DFT results

Crystal & Case & Theory & Remark & 0 K thermochemical threshold energy [eV] \\
\hline
gas-phase ion-pair formation e⁻ + Ta(NMe2)2 → Ta(NMe2)⁺ + NMe2⁻ + e⁻ & - & B2GP-PLYP-D3(BJ)//ωB97X-D3(BJ) & not checked against measurements; a ground state's spin is unsure & 10.12 \\
the gas-phase dissociative ionization e⁻ + FeI2(CO)3 → FeI(CO)3⁺ + I + 2 e⁻ & - & PBE0-D3(BJ)//ωB97X-D3(BJ) & not checked against measurements; a ground state's spin is unsure & 9.43 \\
gas-phase dissociative ionization e⁻ + SiMe(OMe)3 → SiMe(OMe)2 + OCH3⁺ (rearranged) + 2 e⁻ & - & ωB97M-V//ωB97X-D3(BJ) & not checked against measurements & 12.45 \\
process VH(g) + e⁻ → V⁺(g) + H(g) + 2e⁻ & - & PBE0-D3(BJ)//ωB97X-D3(BJ) & not checked against measurements & 9.20 \\
the gas-phase ion-pair formation e⁻ + TeBr4 → TeBr3⁺ + Br⁻ + e⁻ & - & ωB97M-V//ωB97X-D3(BJ) & not checked against measurements & 6.04 \\
gas-phase reaction e + Co(SiH$_{3}$) → Co⁺ + SiH$_{3}$ + 2e & - & ωB97M-V//ωB97X-D3(BJ) & not checked against measurements & 9.92 \\
gas-phase dissociative electron attachment e⁻ + GaBr3(OMe2) → GaBr2(OMe2)⁻ (as loosely held pieces) + Br & - & ωB97M-V//ωB97X-D3(BJ) & not checked against measurements & 0.99 \\
process ReCl(g) + e⁻ → Re⁺(g) + Cl(g) + 2e⁻ & - & PBE0-D3(BJ)//ωB97X-D3(BJ) & not checked against measurements; includes a large, rough spin-orbit shift; a ground state's spin is unsure & 11.00 \\
gas-phase dissociative ionization e⁻ + GaMe2F → GaMeF + CH3⁺ + 2 e⁻ & - & ωB97M-V//ωB97X-D3(BJ) & not checked against measurements & 12.94 \\
dissociative electron ionisation of an isolated SbCl$_{3}$(OH$_{2}$) molecule into SbCl$_{2}$(OH$_{2}$)⁺, atomic chlorine and 2 outgoing electrons & - & ωB97M-V//ωB97X-D3(BJ) & not checked against measurements & 10.55 \\
the gas-phase dissociative electron attachment e⁻ + SiMe2(NMe2) → SiMe2⁻ + NMe2 & - & PBE0-D3(BJ)//ωB97X-D3(BJ) & not checked against measurements & 2.42 \\
the gas-phase ion-pair formation e⁻ + MnO2F → MnOF⁺ + O⁻ + e⁻ & - & PBE0-D3(BJ)//ωB97X-D3(BJ) & not checked against measurements; a ground state's spin is unsure & 12.30 \\
polar dissociation of an isolated ReI$_{2}$ molecule to ReI⁺ and I⁻ by electron impact & - & PBE0-D3(BJ)//ωB97X-D3(BJ) & not checked against measurements & 7.94 \\
dissociative electron ionisation of an isolated AsOCl$_{3}$ molecule into AsOCl$_{2}$⁺, atomic chlorine and 2 outgoing electrons & - & PBE0-D3(BJ)//ωB97X-D3(BJ) & not checked against measurements & 12.45 \\
the gas-phase dissociative electron attachment e⁻ + ZnEt(OtBu) → ZnEt + OtBu⁻ & - & r²SCAN-D4//ωB97X-D3(BJ) & not checked against measurements & 1.91 \\
dissociative electron attachment to gas-phase WF$_{2}$Cl yielding Cl⁻ and WF$_{2}$ & - & ωB97M-V//ωB97X-D3(BJ) & not checked against measurements; a ground state's spin is unsure & 0.23 \\
RuH + F⁺ + 2e⁻ channel in the electron ionization of gas-phase RuHF & - & PBE0-D3(BJ)//ωB97X-D3(BJ) & not checked against measurements; a ground state's spin is unsure & 21.73 \\
gas-phase dissociative electron attachment e⁻ + TaCl4(OEt) → TaCl4⁻ + OEt & - & ωB97M-V//ωB97X-D3(BJ) & not checked against measurements; a ground state's spin is unsure; a structure keeps a stray imaginary mode & 2.05 \\
the gas-phase dissociative electron attachment e⁻ + RhMe → Rh⁻ + CH3 & - & r²SCAN-D4//ωB97X-D3(BJ) & not checked against measurements; a ground state's spin is unsure; an atom's spin-orbit lowering may be too small & 1.31 \\
the gas-phase ion-pair formation e⁻ + MeOCH2CH2OMe → CH3OCH2CH2⁺ (rearranged) + OCH3⁻ + e⁻ & parent molecule: 1,2-dimethoxyethane & r²SCAN-D4//ωB97X-D3(BJ) & not checked against measurements & 7.86 \\
gas-phase dissociative electron attachment e⁻ + Ta(O)Me → TaO + CH3⁻ & - & r²SCAN-D4//ωB97X-D3(BJ) & not checked against measurements & 2.86 \\
the gas-phase dissociative ionization e⁻ + WSF3 → WSF2 + F⁺ + 2 e⁻ & - & B2GP-PLYP-D3(BJ)//ωB97X-D3(BJ) & not checked against measurements & 22.23 \\
polar dissociation of an isolated CuF(OH) molecule to Cu(OH)⁺ and F⁻ by electron impact & - & r²SCAN-D4//ωB97X-D3(BJ) & not checked against measurements & 10.19 \\
the gas-phase dissociative ionization e⁻ + Hdmap → CH2NMe2 + CH3CHOH⁺ + 2 e⁻ & parent molecule: 1-dimethylamino-2-propanol & ωB97M-V//ωB97X-D3(BJ) & - & 9.96 \\